DFT results

With transition-state theory on optB88-vdW//r2SCAN+rVV10, we obtain for the reaction [CHO2]* + Ru(tmm)(CO)3 → [CHO2]Ru(tmm)(CO)2* + CO (Ru(tmm)(CO)3 = tricarbonyl(trimethylenemethane)ruthenium) at a full inhibitor layer of HCOOH (bound by HCOOH + NH2* → CHO2* + NH3; 4.3 per nm²), less one molecule per cell, on amorphous Si$_{3}$N$_{4}$ with 4.3 NH$_{2}$ and 4.3 NH per 100 Å² of surface (1.16 nm² periodic slab, gas held at 10 Pa) (remark: not checked against measurements; its edge-sharing tetrahedra may be unusually reactive; one patch of a glass that a learned potential made; the slab has a lower form; with estimated vibrations) an Arrhenius activation energy E$_{a}$ with the adsorbed state as initial state, T = 250 °C of 1.55 eV, a decadic logarithm of the rate coefficient in s⁻¹ for reaction out of the adsorbed state at 250 °C of -1.4, a base-10 logarithm of the reverse rate coefficient in s⁻¹ at 250 °C of 7.6, an Arrhenius activation energy for desorption of the gaseous product at 250 °C of 0.19 eV, a log10 of the first-order rate constant for desorption of the gaseous product in s⁻¹ at 250 °C of 12.4 and a log10 of the reactive sticking probability at 250 °C of -12.5.
Calculations on the reaction Ru(EtCp)2 → C14H17Ru* + H* (by C-H scission; Ru(EtCp)2 = bis(ethylcyclopentadienyl)ruthenium) at a full inhibitor layer of methanethiol (bound by MeSH → CH3S* + ½ H2; 6.3 per nm²) on Ru(0001) (clean surface) (1.57 nm² periodic slab, gas held at 10 Pa) with transition-state theory on r2SCAN+rVV10 (remark: not checked against measurements; a spectator ligand has slipped on or left its metal; the inhibitors move aside, over an unknown barrier; with estimated vibrations) yield an Arrhenius activation energy E$_{a}$ with the adsorbed state as initial state, T = 250 °C of 3.05 eV, a log10 A (s⁻¹), reaction from the adsorbed state, 250 °C of 12.8, a decadic logarithm of the rate coefficient in s⁻¹ for reaction out of the adsorbed state at 250 °C of -16.6, a base-10 logarithm of the reverse rate coefficient in s⁻¹ at 250 °C of 11.1 and a log10 of the reactive sticking probability at 250 °C of -29.4.
Calculations on the reaction HfCp(NMe2)3 → C11H22HfN3* + H* (by C-H scission; HfCp(NMe2)3 = (cyclopentadienyl)tris(dimethylamido)hafnium) at a full inhibitor layer of thiophene (bound by thiophene → C4H4S*; 2.7 per nm²) on bare W(110) (1.48 nm² cell, gas at 10 Pa) with transition-state theory on rev-vdW-DF2//r2SCAN+rVV10 (remark: not checked against measurements; with estimated vibrations) yield an Arrhenius activation energy E$_{a}$ with the adsorbed state as initial state, T = 250 °C of 0.94 eV, a decadic logarithm of the rate coefficient in s⁻¹ for reaction out of the adsorbed state at 250 °C of -0.9 and a log10 of the reactive sticking probability at 250 °C of -12.7.
Calculations on the reaction [C4H10O3P]* + Mo(CO)6 → [C4H10O3P]Mo(CO)5* + CO at a full inhibitor layer of butylphosphonic acid (bound by BuPO3H2 + OH* → PC4H10O3* + H2O; 3.4 per nm²) on amorphous SiO2 with 4.1 OH per nm² (1.45 nm² cell, gas at 10 Pa) with transition-state theory on rev-vdW-DF2//r2SCAN+rVV10 (remark: not checked against measurements; an unconfirmed saddle; one patch of a glass that a learned potential made; the slab has a lower form; with estimated vibrations) yield an Arrhenius activation energy E$_{a}$ with the adsorbed state as initial state, T = 250 °C of 1.36 eV, a decadic logarithm of the rate coefficient in s⁻¹ for reaction out of the adsorbed state at 250 °C of -0.1, a base-10 logarithm of the reverse rate coefficient in s⁻¹ at 250 °C of 11.1 and a log10 of the reactive sticking probability at 250 °C of -12.4.
Calculations on the reaction O-H* + Hf(NMe2)4 → O-Hf(NMe2)3* + HNMe2 (Hf(NMe2)4 = tetrakis(dimethylamido)hafnium) at a full inhibitor layer of butanethiol (bound by BuSH + OH* → C4H9S* + H2O; 2.7 per nm²), less one molecule per cell, on a-TiO$_{2}$ with an OH site density of 4.1 sites/nm² (1.46 nm² periodic slab, gas held at 10 Pa) with transition-state theory on optB88-vdW//r2SCAN+rVV10 (remark: not checked against measurements; from a constrained structure, not a true saddle; one patch of a glass that a learned potential made; the true top may be higher; with estimated vibrations) yield an Arrhenius activation energy E$_{a}$ with the adsorbed state as initial state, T = 250 °C of 0.35 eV, a decadic logarithm of the rate coefficient in s⁻¹ for reaction out of the adsorbed state at 250 °C of 9.7, a base-10 logarithm of the reverse rate coefficient in s⁻¹ at 250 °C of 4.4 and a log10 of the reactive sticking probability at 250 °C of 0.0.
Calculations on the reaction [C4H4N]* + Ru(tmm)(CO)3 → [C4H4N]Ru(tmm)(CO)2* + CO (Ru(tmm)(CO)3 = tricarbonyl(trimethylenemethane)ruthenium) at a full inhibitor layer of pyrrole (bound by pyrrole → C4H4N* + ½ H2; 3.9 per nm²), less one molecule per cell, on clean TiN(100) (1.78 nm² periodic slab, gas held at 10 Pa) with transition-state theory on rev-vdW-DF2//r2SCAN+rVV10 (remark: not checked against measurements; an unconfirmed saddle; with estimated vibrations) yield an Arrhenius activation energy E$_{a}$ with the adsorbed state as initial state, T = 250 °C of 1.73 eV, a decadic logarithm of the rate coefficient in s⁻¹ for reaction out of the adsorbed state at 250 °C of -3.6, a base-10 logarithm of the reverse rate coefficient in s⁻¹ at 250 °C of 11.0 and a log10 of the reactive sticking probability at 250 °C of -13.0.
With transition-state theory on r2SCAN+rVV10, we obtain for the reaction [C6H5S]* + MoO2Cl2 → Cl* + [C6H5S]MoO2Cl at a full inhibitor layer of benzenethiol (bound by PhSH + OH* → C6H5S* + H2O; 2.7 per nm²), less one molecule per cell, on a-Al$_{2}$O$_{3}$ with an OH site density of 7.2 sites/nm² (1.11 nm² periodic slab, gas held at 10 Pa) (remark: not checked against measurements; from a constrained structure, not a true saddle; one patch of a glass that a learned potential made; the slab has a lower form; the true top may be higher; with estimated vibrations) an Arrhenius activation energy E$_{a}$ with the adsorbed state as initial state, T = 400 °C of 0.76 eV, a log10 A (s⁻¹), reaction from the adsorbed state, 400 °C of 13.2, a decadic logarithm of the rate coefficient in s⁻¹ for reaction out of the adsorbed state at 400 °C of 7.5, a base-10 logarithm of the reverse rate coefficient in s⁻¹ at 400 °C of 9.4 and a log10 of the reactive sticking probability at 400 °C of -0.9.
With transition-state theory on rev-vdW-DF2//r2SCAN+rVV10, we obtain for the reaction C6H13* + H2 → C6H14 + H* at a full inhibitor layer of hexanethiol (bound by HexSH → C6H13* + S* + ½ H2; 2.6 per nm²) on Mo(110) (clean surface) (1.54 nm² periodic slab, gas held at 10 Pa) (remark: r2SCAN+rVV10 missed its lab check on layers' densities and losses) an Arrhenius activation energy E$_{a}$ with the adsorbed state as initial state, T = 250 °C of 0.21 eV, a decadic logarithm of the rate coefficient in s⁻¹ for reaction out of the adsorbed state at 250 °C of 8.1, a base-10 logarithm of the reverse rate coefficient in s⁻¹ at 250 °C of 4.3, an Arrhenius activation energy for desorption of the gaseous product at 250 °C of 0.52 eV, a log10 of the first-order rate constant for desorption of the gaseous product in s⁻¹ at 250 °C of 11.2 and a log10 of the reactive sticking probability at 250 °C of -4.3.
With transition-state theory on r2SCAN+rVV10, we obtain for the reaction Hf(NMe2)4 → C8H23HfN4* + H* (by C-H scission; Hf(NMe2)4 = tetrakis(dimethylamido)hafnium) at a full inhibitor layer of acetic acid (bound by AcOH → C2H3O2* + ½ H2; 6.7 per nm²), less one molecule per cell, on Cu(111) (clean surface) (1.48 nm² periodic slab, gas held at 10 Pa) (remark: not checked against measurements; with estimated vibrations) an Arrhenius activation energy E$_{a}$ with the adsorbed state as initial state, T = 250 °C of 1.11 eV, a log10 A (s⁻¹), reaction from the adsorbed state, 250 °C of 9.9, a decadic logarithm of the rate coefficient in s⁻¹ for reaction out of the adsorbed state at 250 °C of -0.8 and a log10 of the reactive sticking probability at 250 °C of -12.4.
With transition-state theory on HSE06-D3(BJ)//r2SCAN+rVV10, we obtain for the reaction [C2F3O2]* + HfCp(NMe2)3 → NMe2* + [C2F3O2]Hf(C5H5)(NMe2)2* (HfCp(NMe2)3 = (cyclopentadienyl)tris(dimethylamido)hafnium) at a full inhibitor layer of CF3COOH (bound by CF3COOH + OH* → C2O2F3* + H2O; 4.2 per nm²) on amorphous HfO2 with 6.7 OH per nm² (1.19 nm² cell, gas at 10 Pa) (remark: not checked against measurements; an unconfirmed saddle; one patch of a glass that a learned potential made; with estimated vibrations) an Arrhenius activation energy E$_{a}$ with the adsorbed state as initial state, T = 250 °C of 1.50 eV, a decadic logarithm of the rate coefficient in s⁻¹ for reaction out of the adsorbed state at 250 °C of -3.9, a base-10 logarithm of the reverse rate coefficient in s⁻¹ at 250 °C of 3.8 and a base-10 logarithm of the per-site forward rate in s⁻¹ at 250 °C, assuming no reverse reaction of -14.2.
With transition-state theory on r2SCAN+rVV10, we obtain for the reaction [C4H9O3P]H* + HfCl4 → [C4H9O3P]HfCl3* + HCl at a full inhibitor layer of butylphosphonic acid (bound by BuPO3H2 + OH* → PC4H10O3* + H2O; 3.4 per nm²) on a-MoO$_{3}$ surface (4.1 OH nm⁻²) representing the native oxide of molybdenum (1.46 nm² periodic slab, gas held at 10 Pa) (remark: not checked against measurements; a structure isn't fully relaxed; from a constrained structure, not a true saddle; one patch of a glass that a learned potential made; with estimated vibrations) an Arrhenius activation energy E$_{a}$ with the adsorbed state as initial state, T = 250 °C of 0.42 eV, a log10 A (s⁻¹), reaction from the adsorbed state, 250 °C of 13.1 and a decadic logarithm of the rate coefficient in s⁻¹ for reaction out of the adsorbed state at 250 °C of 9.0.
Calculations on the reaction Ru(EtCp)2 → C14H17Ru* + H* (by C-H scission, and then H2O leaves to the gas, taking the surface's OH with it; Ru(EtCp)2 = bis(ethylcyclopentadienyl)ruthenium) on native oxide of Co metal (wurtzite CoO(0001) model, 5.7 bridging OH groups per nm²) (1.40 nm² periodic slab, gas held at 10 Pa) with transition-state theory on r2SCAN+rVV10 (remark: this method missed its lab check on sticking probabilities; an approximate top, which may be no true saddle; other bonds change too) yield an Arrhenius activation energy E$_{a}$ with the adsorbed state as initial state, T = 250 °C of 0.81 eV, a log10 A (s⁻¹), reaction from the adsorbed state, 250 °C of 12.9, a decadic logarithm of the rate coefficient in s⁻¹ for reaction out of the adsorbed state at 250 °C of 5.1, a base-10 logarithm of the reverse rate coefficient in s⁻¹ at 250 °C of 9.0 and a log10 of the reactive sticking probability at 250 °C of -7.2.